VHfZrNbO₈ (I-4, no. 82) | PBE0+D3(BJ)-ATM (remark: doubtful: it includes the strain energy of another functional's geometry) | ΔE_mix vs. I-4 VHf₂NbO₈ and I-4 VZr₂NbO₈: 0.632 meV atom⁻¹